Computed values

mBEEF gives Se_Ga in wurtzite GaP (1 in 24) a total magnetization of the cell of 1 μB and a largest local spin magnetic moment μ_spin of 0.223 μB.
DFT-LDA gives Mn_Fe in monoclinic FeAsO4 in C2, No. 5 (1 in 4) a total magnetization of the cell of 1 μB and a largest local spin magnetic moment μ_spin of 4.006 μB.
DFT (PBEsol) predicts that Lu_Ca in monoclinic CaTiF6 in C2/m, No. 12 (1 in 4) has a total magnetization of the cell of 1 μB and a largest local spin magnetic moment μ_spin of 0.261 μB.
HSE06 hybrid DFT gives Nb_Sc in delafossite ScCuO2 in R-3m, No. 166 (1 in 7) (remark: doubtful) a total magnetization of the cell of 2 μB and a largest local spin magnetic moment μ_spin of 1.425 μB.